At the HSE06 level, triclinic SnHgCs₂S₄ in P1̄ shows a calculated direct gap Eg^dir of 3.14 eV.

At the the study of adsorption in HSE06 (starting from r²SCAN's structures) level, a (001)-oriented surface of monoclinic NbHf₃Si₄As₄ in C2/m shows a HSE06 adsorption energy of H of -0.44 eV, an OH adsorption energy (HSE06) of 0.22 eV and a ΔE_ads(H) − ΔE_ads(OH) (HSE06) of -0.66 eV.

According to r2SCAN, trigonal In₃Pt₂ in P3̄m1 has a density of 12.08 g/cm^3, an energy relative to competing phases of 41 meV/atom, a cohesive energy (E_coh) of 4.29 eV atom⁻¹ and a density of states at the Fermi energy of 0.28 per eV per atom.

At the HSE06 level, Ca3SnTe4 in Pm-3m shows a calculated bandgap of 0.70 eV.

At the r²SCAN+rVV10 level, orthorhombic Y₃Si₄ in Cmcm shows a heat of formation of -0.71 eV atom⁻¹.

At the r2SCAN level, a (022̄1)-oriented surface of rhombohedral Bi₃Ca₁₃Se₄I₉ in R3 shows a specific surface energy of 0.28 J/m2.

At the derived from HSE06, and from the study of a defect (r²SCAN, against HSE06's band edges) level, H at an interstitial site (Hᵢ) in monoclinic ordered CsGa₀.₅Al₀.₅TiO₄ in P2₁ shows an E_form(H⁺) at the H donor level of 1.87 eV.

At the r2SCAN level, the (110) surface of LiCa2ZnN in P4/mmm shows a workfunction of 3.03 eV.

According to r2SCAN, a (110)-oriented surface of bixbyite neodymium oxide (remark: on (110), C next to Nd, H to Nd and O) has a kinetic barrier to dissociative adsorption of CH₄ gas with the r2SCAN meta-GGA of 0.17 eV, a r2SCAN CH₄* dissociation barrier of 0.53 eV and an ETS for CH₄ dissociation in r2SCAN of 0.17 eV.

According to r2SCAN, BaPtAl4Si2 in P4/mmm has a bulk modulus B of 94 GPa.

According to r2SCAN, tetragonal ordered TaRu₂Sn₀.₅Ge₀.₅ in I4₁/amd has a heat of formation of -0.36 eV atom⁻¹.

At the r²SCAN+rVV10 level, a (213̄0)-oriented surface of hexagonal ScRbTe₂ in P6₃/mmc shows a specific surface energy of 0.49 J/m2.

At the r2SCAN level, LaZnAsO in Cmcm shows a density of 6.72 g/cm^3, an energy relative to competing phases of 350 meV/atom, a cohesive energy (E_coh) of 4.51 eV atom⁻¹ and a density of states at the Fermi energy of 0.05 per eV per atom.

At the r²SCAN+U level, an O interstitial (Oᵢ) in Ruddlesden-Popper Fe₂Sr₃O₆ shows a single-atom oxygen binding energy in the host of 0.31 eV, a volume change on inserting one O atom of 0.7 Å3, a change in total magnetization of the cell upon insertion of one O atom of 0.00 μ_B and an absolute value of the volume change upon addition of a single oxygen atom of 0.7 Å3.

According to r²SCANh, trigonal Ca₂₃HgSb₈B₈O₂₄ in P3 has a V/N of 18.3 Å^3/atom.

At the r2SCAN level, a (111)-oriented surface of orthorhombic MoNbO₄ in Pbcn shows a specific surface energy of 1.21 J/m2.

According to r²SCAN+U ΔSCF, scaled to measurement, X1-gadolinium oxyorthosilicate has an estimated position of the lowest-energy 4f–5d absorption of trivalent cerium of 3.33 eV.

According to r2SCAN, a (121)-oriented surface of orthorhombic Cr₅B₄ in Immm has a workfunction of 5.05 eV.

According to r2SCAN, a (110)-oriented surface of monoclinic Ta₂Sr₃O₈ in C2/c has an ionization potential of 4.70 eV.

According to r²SCAN+U, monoclinic V₁₇Ca₃O₂₀ in C2/m has a bulk modulus B of 174 GPa.

According to r²SCAN+rVV10, rhombohedral GaInS₃ in R3m has a sliding energy barrier of 1.96 meV/Å².

At the r2SCAN level, triclinic Ni₁₆Si₈C in P1̄ (spin-restricted) shows a V/N of 10.6 Å^3/atom.

At the r2SCAN level, tetragonal ordered HfOs₂Sn₀.₅Si₀.₅ in P4/mmm shows a magnetic moment per atom of 0.00 Bohr magnetons per atom.

At the r²SCAN+rVV10 level, a (001)-oriented surface of monoclinic W₂Ti₉O₂₄ in C2 shows a semilocal ionization energy of 8.93 eV and an electron affinity (semilocal DFT) of 7.44 eV.

At the HSE06 level, monoclinic Ta₄Tl₂O₁₁ in C2/c shows a calculated bandgap of 3.18 eV.

At the PBEsol level, orthorhombic Hf₃CaN₄ in Cmmm shows a heat of formation of -1.80 eV atom⁻¹.

At the the study of doping limits (r²SCAN, against HSE06's band edges) level, RbTh2P3 in P-3m1 shows a p-type doping limit above the VBM of 0.40 eV and an n-type doping limit below the conduction band minimum of -0.58 eV.

According to r2SCAN, the (131) surface of TaMo5N9 in Cm has a specific surface energy of 2.19 J/m2.

At the r2SCAN level, monoclinic Pt₃IrGe₄ in P2₁/m shows a V/N of 16.1 Å^3/atom.

According to HSE06, tetragonal SrAgGeTaO₆ in P4/nmm has a calculated direct gap Eg^dir of 4.81 eV, a bandgap calculated with spin–orbit coupling (SOC) of 4.74 eV, a density of 7.83 g/cm^3 and an energy relative to competing phases of 76 meV/atom.

At the r²SCAN+U+rVV10 level, trigonal Cr₄Si₂O₉F₂ in P321 shows a density of 3.95 g/cm^3 and an energy relative to competing phases of 49 meV/atom.

At the RPBE level, the (001) surface of BaRu2Ge2 in I4/mmm (slab: large) shows a DFT (RPBE) adsorption energy for C* of 2.64 eV, a DFT (RPBE) adsorption energy for O* of -0.27 eV and a DFT-RPBE ΔΔE_ads(C − O) of 2.91 eV.